Simulation summary

## amorphous SiO2 functionalized with Si-CH3 at 4.1 groups per nm², etch step (*O)3Si(CH3) + HF(g) + H2O(g) → (*O)3SiF + CH4(g) + H2O(g) (HF replacing CH3, with H2O as the proton's relay), at the Si that starts bonded to O at 1.61, O at 1.64, O at 1.66 and C at 1.84 Å, whose 1.84 Å bond breaks, 1.45 nm² cell
rev-vdW-DF2//r2SCAN+rVV10 results
remark: not checked against measurements; one patch of a glass that a learned potential made; one site of one small amorphous model
total adsorption energy of the two co-adsorbed reactants (negative for exothermic adsorption): -0.96 eV

## Si(111) terminated with one H per outermost Si atom, etch step (*Si)SiHF2 + HF(g) + H2O(g) → *SiH + H2O(g) + SiHF3(g) (HF breaking the last Si-Si back bond, with H2O as the proton's relay), 1.15 nm² cell
ωB97M-V//r2SCAN+rVV10 results
remark: not checked against measurements
total adsorption energy of both molecules before reaction, negative if bound: -0.79 eV
energy of the separated products relative to the separated reactants: -1.44 eV
reaction energy to the adsorbed products, referenced to the separated reactants, excluding desorption: -1.80 eV
E_des,total (both gaseous products): 0.36 eV

## Ge(110) with a single hydrogen atom chemisorbed on each first-layer germanium atom, etch step (*Ge)(*GeH)2GeF + HF(g) + NH3(g) → (*Ge)(*GeH)GeF2 + *GeH2 + NH3(g) (HF breaking the Ge-Ge chain bond, with NH3 as the proton's relay), 1.36 nm² cell
HSE06-D3(BJ)//r2SCAN+rVV10 with a ωB97M-V cluster correction results
remark: not checked against measurements
total adsorption energy of the two co-adsorbed reactants (negative for exothermic adsorption): -0.90 eV
E_rxn (non-interacting products minus non-interacting reactants): 0.48 eV
E(adsorbed products) − E(separated reactants): 0.24 eV
energy required to desorb the volatile reaction product: 0.23 eV

## a-Si3N4 with 4.3 NH2/nm² and 4.3 NH/nm², etch step (*N)3Si(NH2) + HF(g) + H2O(g) → (*N)3SiF + H2O(g) + NH3(g) (HF replacing NH2, with H2O as the proton's relay), at the Si that starts bonded to N at 1.73, N at 1.73, N at 1.79 and N at 1.79 Å, whose 1.73 Å bond breaks, 1.16 nm² cell
r2SCAN+rVV10 results
remark: not checked against measurements; one patch of a glass that a learned potential made; one site of one small amorphous model; the surface is metastable, as it has a lower form
total adsorption energy of the two co-adsorbed reactants (negative for exothermic adsorption): -1.74 eV

## Si0.5Ge0.5(100)-(2×1) with its dimer atoms each bearing one H, etch step (*Ge)2SiF2 + HF(g) + H2O(g) → (*Ge)SiF3 + *GeH + H2O(g) (HF breaking the Si-Ge back bond, with H2O as the proton's relay; once the site has reacted with 1 HF), at a site where one Si atom starts bonded to F at 1.60, F at 1.60, Ge at 2.37, Ge at 2.37 Å, 1.22 nm² cell
rev-vdW-DF2//r2SCAN+rVV10 results
remark: not checked against measurements; one random arrangement of the alloy
total adsorption energy of both molecules before reaction, negative if bound: -0.74 eV
energy of the separated products relative to the separated reactants: -0.97 eV
reaction energy to the adsorbed products, referenced to the separated reactants, excluding desorption: -1.08 eV
reaction energy of the product desorption step: 0.10 eV

## aminated (001) surface of monoclinic HfO2, with 3.8 bridging NH2 and 3.8 bridging OH per nm², etch step *Hf + *OH + HF(g) + NH3(g) → *Hf-F + H2O(g) + NH3(g) (HF turning OH into H2O, with NH3 as the proton's relay), 1.06 nm² cell
ωB97M-V//r2SCAN+rVV10 results
remark: not checked against measurements; the surface is metastable, as it has a lower form
total adsorption energy of both molecules before reaction, negative if bound: -1.75 eV